formula  symmetry  system  theory  result
Cd₂PI  R3m  -  CHGNet 0.3.0 (machine-learned potential)  cell volume per atom 35 Å³ per atom
Zr2CN  R-3m  (11-20) surface, 8.2 Å film  MACE-MPA-0 (machine-learned potential)  surface energy per unit area 2.9 J m⁻²
Cd₂MgSeTe₂  P3m1  (112̄0) facet, 6.7 Å thick layer  r2SCAN  ionization energy 5.7 eV
Nb  -  (110) facet, 4.7 Å thick layer  PBE  N(E) within ~0.2 eV of EF 1.390 states/eV per atom